Sc8Ta (001) surface (I4/mmm, no. 139), film thickness 6.7 Å by HSE06 (remark: doubtful: it includes the strain energy of another functional's geometry) → surface energy 1.31 J/m^2
Nb8Rh (I4/mmm), (110) surface, 13.7 Å film by PBEsol → surface energy 2.64 J/m^2
ordered Ba0.5Ca0.5Au (110) surface (Fm-3m, no. 225), film thickness 5.3 Å by PBEsol → surface energy 0.42 J/m^2
HfZr3VN5 (110) surface (I4mm, no. 107), film thickness 4.5 Å by PBEsol (remark: not the ground state) → surface energy 1.54 J/m^2
Ge3C2 (110) surface (Imm2, no. 44), film thickness 4.9 Å by PBEsol → surface energy 1.64 J/m^2
TiIr2In (110) surface (P4/mmm, no. 123), film thickness 6.3 Å by HSE06 (remark: doubtful: it includes the strain energy of another functional's geometry) → surface energy 2.13 J/m^2
GdFe2B2 (100) surface (I4/mmm, no. 139), film thickness 3.6 Å by HSE06 (remark: doubtful: it includes the strain energy of another functional's geometry) → surface energy 1.42 J/m^2
Hf2NiSi2 (100) surface (P4/mbm, no. 127), film thickness 9.2 Å by mBEEF (remark: doubtful: it includes the strain energy of another functional's geometry) → surface energy 2.16 J/m^2
CaLa4N4 (001) surface (I4/m, no. 87), film thickness 5.3 Å by SG4 (remark: doubtful: it includes the strain energy of another functional's geometry) → surface energy 0.43 J/m^2
TiNi4P2 (001) surface (P42/mnm, no. 136), film thickness 7.0 Å by PET-OMat-S (machine-learned potential) → surface energy 1.90 J/m^2
VW2Si6 (001) surface (C222, no. 21), film thickness 12.9 Å by optB88-vdW (remark: doubtful: it includes the strain energy of another functional's geometry) → surface energy 2.16 J/m^2
Hg3S2Te (010) surface (Cc, no. 9), film thickness 13.0 Å by r²SCAN → surface energy 0.16 J/m^2
Cd2HgS3 (010) surface (Cmc21, no. 36), film thickness 10.8 Å by r²SCAN → surface energy 0.34 J/m^2
Ni2InTe (100) surface (Pbcm, no. 57), film thickness 7.9 Å by HSE12 (remark: doubtful: it includes the strain energy of another functional's geometry) → surface energy 1.28 J/m^2
tetragonal Ba2CaReO6 (100) surface, film thickness 5.9 Å by optB88-vdW (remark: doubtful: it includes the strain energy of another functional's geometry) → surface energy 1.23 J/m^2
CrPd8 (I4/mmm), (100) surface, 16.4 Å film by HSE06 (remark: not the ground state; doubtful: it includes the strain energy of another functional's geometry) → surface energy 1.51 J/m^2
Zr6CO2 (10-10) surface (P-31m, no. 162), film thickness 14.6 Å by PBEsol → surface energy 1.74 J/m^2
NbPt2 (100) surface (Immm, no. 71), film thickness 5.6 Å by r²SCAN → surface energy 2.35 J/m^2
NiCu5 (010) surface (Amm2, no. 38), film thickness 7.5 Å by HSE06 (remark: doubtful: it includes the strain energy of another functional's geometry) → surface energy 1.60 J/m^2
Co5NiAl6 (100) surface (P2/m, no. 10), film thickness 12.0 Å by r²SCAN → surface energy 2.25 J/m^2
Zr2TiNbN4 (P-6m2), (11-20) surface, 6.1 Å film by HSE06 (remark: doubtful: it includes the strain energy of another functional's geometry) → surface energy 2.39 J/m^2
BaSrPt (F-43m), (110) surface, 10.5 Å film by HSE06 (remark: doubtful: it includes the strain energy of another functional's geometry) → surface energy 0.42 J/m^2
AuSnSbTe3 (010) surface (P21/m, no. 11), film thickness 6.4 Å by HSE06 (remark: doubtful: it includes the strain energy of another functional's geometry) → surface energy 0.15 J/m^2
Rh3In (I4/mmm), (100) surface, 3.9 Å film by PBEsol → surface energy 1.96 J/m^2
ordered Bi2S1.5Se1.5 (010) surface (Pmc21, no. 26), film thickness 11.5 Å by PBEsol → surface energy 0.30 J/m^2
Y2Ge3 (001) surface (Immm, no. 71), film thickness 12.5 Å by PBEsol → surface energy 1.86 J/m^2
Nb2GaN (10-10) surface (P63/mmc, no. 194), film thickness 10.8 Å by r²SCAN (remark: doubtful: it includes the strain energy of another functional's geometry) → surface energy 2.41 J/m^2
Mg6Y2Zr (11-20) surface (P6/mmm, no. 191), film thickness 8.9 Å by HSE12s (remark: doubtful: it includes the strain energy of another functional's geometry) → surface energy 0.98 J/m^2
CaCuO2 (Cmcm), (001) surface, 7.7 Å film by PET-MAD-S 1.6 (machine-learned potential) → surface energy 1.10 J/m^2
Ti4Rh5Al (P4/mmm), (101) surface, 11.5 Å film by MACE-MPA-0 (machine-learned potential) → surface energy 2.18 J/m^2
SmCoGe (100) surface (Pnma, no. 62), film thickness 3.6 Å by PBEsol (remark: doubtful) → surface energy 1.12 J/m^2
ordered Mg0.5Cd0.5S0.25Te0.75 (010) surface (Cm, no. 8), film thickness 4.4 Å by r2SCAN+D4 → surface energy 0.37 J/m^2